W₇Tc₅Zn₂Si₂₂ (tungsten technetium zinc silicide) (#65) by PBEsol => density 8.86 g/cm³, energy above competing phases 12 meV/atom, states at Fermi level 0.16 per eV per atom
Mn₂SnO₆ (manganese tin oxide) (#60) by r²SCAN => density 6.04 g/cm³, energy above competing phases 43 meV/atom, cohesive energy 4.89 eV/atom
ReCs₂₀As₃S₁₆F₈ (#38) by r²SCAN => density 3.54 g/cm³, energy above competing phases 61 meV/atom, cohesive energy 3.37 eV/atom
U-Co-Be compound UCo₃Be₂ (#191) by r²SCAN => density 10.19 g/cm³, energy above competing phases 25 meV/atom, cohesive energy 4.68 eV/atom, states at Fermi level 0.57 per eV per atom
CaZnWO₅ (calcium zinc tungsten oxide) (#14) by r²SCAN => density 4.99 g/cm³, cohesive energy 5.61 eV/atom
ErPd3Ge2 (C2/m) by r²SCAN => density 10.11 g/cm³, energy above competing phases 1 meV/atom, states at Fermi level 0.46 per eV per atom
TiMoAl2Si2 (P4/mmm) by r²SCAN => density 4.77 g/cm³, cohesive energy 4.71 eV/atom, states at Fermi level 0.697 per eV per atom
Tl₂MgO₄ (thallium magnesium oxide) (#227) by r²SCAN => density 8.41 g/cm³, energy above competing phases 86 meV/atom, cohesive energy 3.79 eV/atom